Simulation summary

Task: estimate the DFT-r2SCAN result for monoclinic BiAgCuF8 (Cm) (-2.25% uniaxial strain along [100], other dimensions held).
Answer: net magnetic moment μ 0.09 μ_B/atom